First-principles data

BeAl2SiN4 [Pc], (010) surface by G0W0 from r²SCAN, with the vacuum from r²SCAN => ionisation energy by G0W0 7.58 eV, electron affinity by G0W0 0.29 eV
CuAu-type In0.5Ga0.5As(100) surface by band alignment in G0W0 (on r²SCAN's bands) => ionisation energy by G0W0 5.57 eV, electron affinity by G0W0 at the most stable face 4.87 eV
Li4Hf3S8(11-20) surface [#166], atoms: as cut by band alignment in G0W0 (on r²SCAN's bands) => ionisation energy by G0W0 6.25 eV, electron affinity by G0W0 3.57 eV
ScIn3S6 [R3], (11-20) surface, atoms: as cut by band alignment in G0W0 (on r²SCAN's bands) => ionisation energy by G0W0 7.57 eV, electron affinity by G0W0 5.10 eV
trigonal ZrMo2O8(0001) surface [#163] by band alignment in G0W0 (on r²SCAN's bands) => ionisation energy by G0W0 10.15 eV, electron affinity by G0W0 at the most stable face 4.96 eV
SbO(PO4) [#15], (110)-oriented surface by band alignment in G0W0 (on r²SCAN's bands) => ionisation energy by G0W0 12.95 eV, electron affinity by G0W0 6.86 eV
BiMg2O2(AsO4) [#63], (130)-oriented surface by band alignment in G0W0 (on r²SCAN's bands) (remark: about 0.6 eV more on a face of like energy) => ionisation energy by G0W0 8.35 eV, electron affinity by G0W0 2.52 eV, barrier for holes from GaAs by G0W0 at the most stable face 2.62 eV
AgAlTe2(110) surface [#122] by band alignment in G0W0 (on r²SCAN's bands) => ionisation energy by G0W0 6.16 eV, electron affinity by G0W0 3.84 eV
NaAlTe3 [P21/c], (100) surface by band alignment in G0W0 (on r²SCAN's bands) (remark: about 0.5 eV more on a face of like energy) => ionisation energy by G0W0 5.41 eV, electron affinity by G0W0 at the most stable face 3.51 eV
wurtzite BeSe [P63mc], (10-10) surface by band alignment in G0W0 (on r²SCAN's bands) => ionisation energy by G0W0 7.19 eV, electron affinity by G0W0 at the most stable face 2.36 eV
rhombohedral LiNbO3(11-20) surface [#161] by band alignment in G0W0 (on r²SCAN's bands) => ionisation energy by G0W0 9.38 eV, electron affinity by G0W0 at the most stable face 3.99 eV; vs experiment: LiNbO3 (R3c): electron affinity 1.5 eV
olivine-type Er2ZnS4(101) surface by band alignment in G0W0 (on r²SCAN's bands) (remark: about 1.1 eV more on a face of like energy; 4f levels left out) => ionisation energy by G0W0 6.94 eV, electron affinity by G0W0 2.92 eV, margin for making oxygen at pH 7 by G0W0 1.68 eV
defect chalcopyrite ZnGa2Se4(100) surface by band alignment in G0W0 (on r²SCAN's bands) (remark: about 0.4 eV less on a face of like energy) => ionisation energy by G0W0 7.56 eV, electron affinity by G0W0 at the most stable face 4.62 eV
La3YO6(21-34) surface [#148] by G0W0 from r²SCAN, with the vacuum from r²SCAN => ionisation energy by G0W0 5.86 eV, electron affinity by G0W0 -0.27 eV
KPt2S3(0001) surface [#164] by band alignment in G0W0 (on r²SCAN's bands) => ionisation energy by G0W0 4.15 eV, electron affinity by G0W0 1.91 eV, margin for making hydrogen at pH 7 by G0W0 2.11 eV, margin for making oxygen at pH 7 by G0W0 -1.11 eV, limiting margin for splitting neutral water by G0W0 at the most stable face -1.11 eV
ordered Mg0.8Cd0.2Te(120) surface [#82], against: water by band alignment in G0W0 (on r²SCAN's bands) => ionisation energy by G0W0 7.06 eV, electron affinity by G0W0 3.43 eV, margin for making hydrogen at pH 7 by G0W0 0.60 eV, margin for making oxygen at pH 7 by G0W0 1.80 eV, limiting margin for splitting neutral water by G0W0 at the most stable face 0.60 eV